Simulation summary

Crystal	Case	Functional	Remark	Length of the reacting Si–N bond in the transition-state structure [Å]	Length of the reacting N–Mo bond in the transition-state structure [Å]
bare (110) face of molybdenum	reaction Si(NCO)4 → Si(NCO)3* + NCO* at a full inhibitor layer of butanethiol (bound by BuSH → C4H9S* + ½ H2; 5.9 per nm²), less one molecule per cell,, in-plane cell area 1.54 nm²	r²SCAN+rVV10	the inhibitors move aside, over an unknown barrier	2.35	2.09